DFT results

Within G₀W₀@r²SCAN (with r²SCAN's spin-orbit coupling added), HgAg2GeTe3S in #8 is found to have a minimum vertical band gap from one-shot GW with spin-orbit coupling of 0.63 eV and a calculated minimum direct gap minus fundamental gap from G0W0 with spin-orbit coupling of 0.00 eV.
Rb2WO8 in #14 was studied in G₀W₀@r²SCAN (with r²SCAN's spin-orbit coupling added), where its minimum vertical band gap from one-shot GW with spin-orbit coupling equals 5.57 eV and its calculated minimum direct gap minus fundamental gap from G0W0 with spin-orbit coupling equals 0.08 eV.
Within G₀W₀@r²SCAN (with r²SCAN's spin-orbit coupling added), the platinum sulfide Pt2S3 in #12 is found to have a minimum vertical band gap from one-shot GW with spin-orbit coupling of 0.84 eV and a calculated minimum direct gap minus fundamental gap from G0W0 with spin-orbit coupling of 0.39 eV.
Bi3AlS6 in P21/m was studied in G₀W₀@r²SCAN (with r²SCAN's spin-orbit coupling added), where its minimum vertical band gap from one-shot GW with spin-orbit coupling equals 1.86 eV and its calculated minimum direct gap minus fundamental gap from G0W0 with spin-orbit coupling equals 0.12 eV.
Within G₀W₀@r²SCAN (with r²SCAN's spin-orbit coupling added), GeAs4Se8 in F-43m is found to have a minimum vertical band gap from one-shot GW with spin-orbit coupling of 1.40 eV and a calculated minimum direct gap minus fundamental gap from G0W0 with spin-orbit coupling of 0.49 eV.
Within G₀W₀@r²SCAN (with r²SCAN's spin-orbit coupling added), the silver mercury indium telluride Ag3Hg2In3Te8 in #81 is found to have a minimum vertical band gap from one-shot GW with spin-orbit coupling of 0.37 eV and a calculated minimum direct gap minus fundamental gap from G0W0 with spin-orbit coupling of 0.00 eV.
the bismuth niobium oxide BiNbO4 in #60 was studied in G₀W₀@r²SCAN (with r²SCAN's spin-orbit coupling added), where its minimum vertical band gap from one-shot GW with spin-orbit coupling equals 3.70 eV and its calculated minimum direct gap minus fundamental gap from G0W0 with spin-orbit coupling equals 0.10 eV.
Within G₀W₀@r²SCAN (with r²SCAN's spin-orbit coupling added), ordered ZnSe0.8S0.2 in #160 is found to have a minimum vertical band gap from one-shot GW with spin-orbit coupling of 2.69 eV and a calculated minimum direct gap minus fundamental gap from G0W0 with spin-orbit coupling of 0.00 eV.
Within G₀W₀@r²SCAN (with r²SCAN's spin-orbit coupling added), Cd2GeSe4 in #82 is found to have a minimum vertical band gap from one-shot GW with spin-orbit coupling of 2.05 eV and a calculated minimum direct gap minus fundamental gap from G0W0 with spin-orbit coupling of 0.00 eV.
the silver cadmium gallium telluride AgCdGaTe3 in #9 was studied in G₀W₀@r²SCAN (with r²SCAN's spin-orbit coupling added), where its minimum vertical band gap from one-shot GW with spin-orbit coupling equals 1.06 eV and its calculated minimum direct gap minus fundamental gap from G0W0 with spin-orbit coupling equals 0.00 eV.
InSiS3 in #162 was studied in G₀W₀@r²SCAN (with r²SCAN's spin-orbit coupling added), where its minimum vertical band gap from one-shot GW with spin-orbit coupling equals 3.22 eV and its calculated minimum direct gap minus fundamental gap from G0W0 with spin-orbit coupling equals 0.79 eV.
the gallium telluride Ga2Te3 in #9 was studied in G₀W₀@r²SCAN (with r²SCAN's spin-orbit coupling added), where its minimum vertical band gap from one-shot GW with spin-orbit coupling equals 1.61 eV and its calculated minimum direct gap minus fundamental gap from G0W0 with spin-orbit coupling equals 0.17 eV.
the strontium aluminum oxide Sr12Al14O33 in #1 was studied in G₀W₀@r²SCAN (with r²SCAN's spin-orbit coupling added), where its minimum vertical band gap from one-shot GW with spin-orbit coupling equals 5.04 eV and its calculated minimum direct gap minus fundamental gap from G0W0 with spin-orbit coupling equals 0.00 eV.
hexagonal InGaO3 in P63/mmc was studied in G₀W₀@r²SCAN (with r²SCAN's spin-orbit coupling added), where its minimum vertical band gap from one-shot GW with spin-orbit coupling equals 4.03 eV and its calculated minimum direct gap minus fundamental gap from G0W0 with spin-orbit coupling equals 0.30 eV.
the calcium cadmium sulfide Ca2CdS3 in #43 was studied in G₀W₀@r²SCAN (with r²SCAN's spin-orbit coupling added), where its minimum vertical band gap from one-shot GW with spin-orbit coupling equals 4.30 eV and its calculated minimum direct gap minus fundamental gap from G0W0 with spin-orbit coupling equals 0.00 eV.
the lead titanium oxide Pb3TiO6 in #36 was studied in G₀W₀@r²SCAN (with r²SCAN's spin-orbit coupling added), where its minimum vertical band gap from one-shot GW with spin-orbit coupling equals 2.38 eV and its calculated minimum direct gap minus fundamental gap from G0W0 with spin-orbit coupling equals 0.18 eV.
Within G₀W₀@r²SCAN (with r²SCAN's spin-orbit coupling added), BiInTeO6 in P-31c is found to have a minimum vertical band gap from one-shot GW with spin-orbit coupling of 3.84 eV and a calculated minimum direct gap minus fundamental gap from G0W0 with spin-orbit coupling of 0.33 eV.
Within G₀W₀@r²SCAN (with r²SCAN's spin-orbit coupling added), Ba4Sb2O in #107 is found to have a minimum vertical band gap from one-shot GW with spin-orbit coupling of 1.34 eV and a calculated minimum direct gap minus fundamental gap from G0W0 with spin-orbit coupling of 0.00 eV.
Within G₀W₀@r²SCAN, C2H6P2S6 in #14 is found to have a minimum vertical band gap from one-shot GW with spin-orbit coupling of 3.76 eV and a calculated minimum direct gap minus fundamental gap from G0W0 with spin-orbit coupling of 0.02 eV.
Within G₀W₀@r²SCAN (with r²SCAN's spin-orbit coupling added), BiAlB2O6 in #5 is found to have a minimum vertical band gap from one-shot GW with spin-orbit coupling of 6.66 eV and a calculated minimum direct gap minus fundamental gap from G0W0 with spin-orbit coupling of 0.31 eV.
Hg2AgBSe4 in #121 was studied in G₀W₀@r²SCAN (with r²SCAN's spin-orbit coupling added), where its minimum vertical band gap from one-shot GW with spin-orbit coupling equals 0.89 eV and its calculated minimum direct gap minus fundamental gap from G0W0 with spin-orbit coupling equals 0.16 eV.
the potassium phosphide K2P in #166 was studied in G₀W₀@r²SCAN, where its minimum vertical band gap from one-shot GW with spin-orbit coupling equals 1.02 eV and its calculated minimum direct gap minus fundamental gap from G0W0 with spin-orbit coupling equals 0.13 eV.
β-Mo2HfO8 in #15 was studied in G₀W₀@r²SCAN (with r²SCAN's spin-orbit coupling added), where its minimum vertical band gap from one-shot GW with spin-orbit coupling equals 4.92 eV and its calculated minimum direct gap minus fundamental gap from G0W0 with spin-orbit coupling equals 0.10 eV.
Within G₀W₀@r²SCAN (with r²SCAN's spin-orbit coupling added), hexagonal perovskite Ta4Ba5O15 is found to have a minimum vertical band gap from one-shot GW with spin-orbit coupling of 5.00 eV and a calculated minimum direct gap minus fundamental gap from G0W0 with spin-orbit coupling of 0.01 eV.
the bismuth aluminum sulfide BiAlS3 in #40 was studied in G₀W₀@r²SCAN (with r²SCAN's spin-orbit coupling added), where its minimum vertical band gap from one-shot GW with spin-orbit coupling equals 2.77 eV and its calculated minimum direct gap minus fundamental gap from G0W0 with spin-orbit coupling equals 0.32 eV.
Within G₀W₀@r²SCAN (with r²SCAN's spin-orbit coupling added), Cd3ZnTe4 in I-42m is found to have a minimum vertical band gap from one-shot GW with spin-orbit coupling of 1.72 eV and a calculated minimum direct gap minus fundamental gap from G0W0 with spin-orbit coupling of 0.00 eV.
Ag2HgGeSe2S2 in C2 was studied in G₀W₀@r²SCAN (with r²SCAN's spin-orbit coupling added), where its minimum vertical band gap from one-shot GW with spin-orbit coupling equals 1.05 eV and its calculated minimum direct gap minus fundamental gap from G0W0 with spin-orbit coupling equals 0.00 eV.
β-GaS in P63/mmc was studied in G₀W₀@r²SCAN (with r²SCAN's spin-orbit coupling added), where its minimum vertical band gap from one-shot GW with spin-orbit coupling equals 3.08 eV and its calculated minimum direct gap minus fundamental gap from G0W0 with spin-orbit coupling equals 0.24 eV.
the bismuth palladium oxide Bi2PdO4 in #130 was studied in G₀W₀@r²SCAN (with r²SCAN's spin-orbit coupling added), where its minimum vertical band gap from one-shot GW with spin-orbit coupling equals 1.85 eV and its calculated minimum direct gap minus fundamental gap from G0W0 with spin-orbit coupling equals 0.64 eV.
defect chalcopyrite ZnGa2Se4 in I-4 was studied in G₀W₀@r²SCAN (with r²SCAN's spin-orbit coupling added), where its minimum vertical band gap from one-shot GW with spin-orbit coupling equals 2.76 eV and its calculated minimum direct gap minus fundamental gap from G0W0 with spin-orbit coupling equals 0.00 eV.
the bismuth magnesium tin oxide Bi2MgSnO6 in #146 was studied in G₀W₀@r²SCAN (with r²SCAN's spin-orbit coupling added), where its minimum vertical band gap from one-shot GW with spin-orbit coupling equals 4.37 eV and its calculated minimum direct gap minus fundamental gap from G0W0 with spin-orbit coupling equals 0.27 eV.
Within G₀W₀@r²SCAN (with r²SCAN's spin-orbit coupling added), the strontium tin oxide Sr3Sn2O7 in #63 is found to have a minimum vertical band gap from one-shot GW with spin-orbit coupling of 4.98 eV and a calculated minimum direct gap minus fundamental gap from G0W0 with spin-orbit coupling of 0.16 eV.